Simulation summary

Calculations on acetone adsorbed on Si(100)-(2×1), with one Cl on each dimer atom (coverage 0.85 per nm², intact) with RPBE-D3//r2SCAN+rVV10 (remark: not checked against measurements; at best metastable, as a reacted form is lower in r2SCAN+rVV10) yield an adsorption energy (negative if bound) of -0.24 eV.
Calculations on a free-standing 0.42 nm thick (110) film of platinum (Pt) (space group Fm3̄m, cubic) (3 atomic layers, 300 K, current along [001]) with RPBE on rescaled PBEsol geometries (remark: not checked against measurements) yield a ballistic conductance per width (Fermi level shifted by -0.2 eV) of 7.52 G₀/nm, a ballistic conductance per width (Fermi level shifted by -0.1 eV) of 8.44 G₀/nm, a ballistic conductance per width (Fermi level shifted by +0.1 eV) of 7.64 G₀/nm and a ballistic conductance per width (Fermi level shifted by +0.2 eV) of 7.28 G₀/nm.
Calculations on the gas-phase reaction Si(CH3)3(N(CH3)2) + SiCl(OSiH3)3 → SiCl(CH3)3 + Si(OSiH3)3(N(CH3)2) (second reactant: a molecular model of a chloride; surface modeled: silica) with PBE0-D3(BJ)//ωB97X-D3(BJ) (remark: not checked against measurements) yield a reaction enthalpy at 298 K of -31.8 kJ/mol.
Calculations on Sc₂C₃ (space group I4̄3d, cubic) with rev-vdW-DF2 (remark: not checked against measurements; has imaginary modes) yield a harmonic enthalpy of formation at 298 K of -0.420 eV/atom.
With r2SCAN on r2SCAN+rVV10 geometries, we obtain for 2H-WS2 (P63/mmc) with Cl on 1.56% of the S sites (5.7×10²⁰ cm⁻³) (bulk layered crystal, periodic array of neutral dopants, at the undoped r2SCAN+rVV10 lattice, no spin-orbit coupling) (remark: not checked against measurements) an energy of the conduction valley at 0.25 of the way from K to H relative to the band edge (undoped host) of 0.168 eV and a change on doping in the energy of the conduction valley at 0.25 of the way from K to H relative to the band edge of 0.086 eV.
Calculations on the Al-B pair (Al_Si–B_Si) in quartz (silicon(IV) oxide) (space group P3₂21, trigonal) (charge -1, spin 1/2, about C1 symmetry, nucleus: Si with 4 O at 1.60 to 1.62 Å, 3.61 Å from the atom with the most spin) with PBEsol on HSE06 geometries (remark: HSE06, which gave the structure, may spread the hole too far) yield a net spin on the atom (in its Voronoi cell) of 0.002 electrons.
With HSE06, we obtain for substitutional hydrogen on an oxygen site, H_O, in amorphous indium gallium zinc oxide (In:Ga:Zn = 10:1:1) (mean over 3 sites with 2 In + 1 Ga around the site) (remark: a learned potential made the glass; not checked against measurements; leaves out levels buried in the valence band; some of its traps are shallow in r2SCAN, and may ionise in a larger cell) a filled Kohn-Sham defect level relative to the conduction band minimum (charge -1) of -0.61 eV.
With r2SCAN-D4//PBE0-D3(BJ), we obtain for the gas-phase reaction SiCl2(NH2)2 → SiCl(NH2)2 + Cl a bond dissociation enthalpy at 298 K of 469.0 kJ/mol.
With r2SCAN+rVV10, we obtain for a bilayer of WSSe (Se-W-S from the bottom) on MoSe2 sliding from AbA BaB to AbA CbC stacking (sites lettered from the bottom, anions in capitals, strained to a common lattice) (remark: not checked against measurements) a lattice constant of 3.267 Å, a biaxial strain of the MoSe2 layer of -1.07 %, a biaxial strain of the WSSe (Se-W-S from the bottom) layer of 0.93 %, a magnitude of the electrostatic potential step across a lone WSSe layer on this lattice of 0.707 V, a change in the electrostatic potential step (vacuum above minus below) of 4.1 mV and a switchable 2D polarization (half the magnitude of the change in the vertical dipole per area) of 0.018 pC/m.
Calculations on Mg on C's site in C (space group Fd-3m) (charge 0, spin 1, about C3v symmetry, nucleus: C with 4 C at 1.54 to 1.56 Å, 2.53 Å from the atom with the most spin, mean of 3 alike) with r2SCAN on HSE06 geometries (remark: in a test radical the isotropic part was over 25% off the all-electron value) yield an isotropic ¹³C hyperfine coupling a of 3.87 MHz and an axial ¹³C hyperfine coupling b (A∥ = a + 2b) of -0.64 MHz.
Calculations on the reaction Si-Si + HF → Si-F + H-Si of one molecule with one Si-Si bond in a-SiO_x with x = 1.75 (simulation cell: Si₄₀O₇₀) (at one 2.38 Å bond picked as typical, with the attacked Si bonded to 3 O and 1 Si, and the leaving Si to 3 O and 1 Si at angles of 109°, 110° and 117° to the bond) with PBE0-D3(BJ) on r2SCAN+rVV10 geometries (remark: the glass is a bond-switching model) yield a computed gap of the cell at Γ (before the molecule comes) of 6.37 eV, a computed gap of the cell at Γ (with the molecule beside it, before it reacts) of 6.38 eV, a computed gap of the cell at Γ (at the transition state) of 6.39 eV and a computed gap of the cell at Γ (in the product) of 6.50 eV.
With RPBE, we obtain for adsorbed Cu cluster of size n = 2 on Co(0001) (lowest form found, unreacted with the surface) (remark: the same calculation in r2SCAN+rVV10 missed its lab check) a binding energy per atom against isolated adatoms (positive if bound) of 0.08 eV, an energy to detach one atom as an isolated adatom of 0.16 eV, an energy per atom relative to the bulk metal of 0.44 eV and a binding energy per atom against free atoms (positive if bound) of 2.60 eV.
Calculations on a recoiling N atom in trisilicon tetranitride (Si₃N₄) (β-Si3N4 structure, off the threefold axes, bonded to 3 Si, 182-atom cell at 0 K, kicked about 3° off the line of one of its bonds, towards that neighbour, 3° from pointing at a bonded neighbour, 90° from the c axis, on a line that passes 0.1 Å from the Si atom 1.7 Å ahead, one trajectory after a recoil of 46.9 eV) with RPBE on r2SCAN geometries (remark: not checked against measurements) yield an energy stored in the relaxed damage of 9.46 eV.
With r2SCAN on r2SCAN+rVV10 geometries, we obtain for an O atom (bonded to 2 H, and to Mo of the surface) of intact adsorbed H2O on bare Mo(110) (coverage 0.89 per nm²) (remark: at best metastable, as a reacted form is lower) a Bader charge of O (ground state) of -1.32 e, a Bader charge of O (with the core hole, counting its charge) of -1.05 e and an adsorbate's gain of Bader electrons with the core hole (which overstates the charge transfer) of 0.61.
With PBEsol, we obtain for substitutional W on the Si site (W_Si) in titanium disilicide (TiSi₂) (space group Cmcm, orthorhombic) (the 4c Si site whose nearest neighbor is Si at 2.38 Å) (remark: not checked against measurements) a formation energy relative to that of W's most stable site (extreme Ti-rich limit, where a native defect costs no energy) of 0.00 eV, a formation energy relative to that of W's most stable site (extreme Si-rich limit, where a native defect costs no energy) of 3.53 eV and a formation energy relative to that of W's most stable site (chemical potentials midway between their two extremes) of 1.64 eV.
Calculations on wurtzite GaN with Ca on 16.7% of the cation sites and Hf on 16.7% of the cation sites (stress-free, one quasi-random Ga32Ca8Hf8N48 cell) with HSE06 (remark: not checked against measurements) yield an electromechanical coupling kt² of 5.8 %.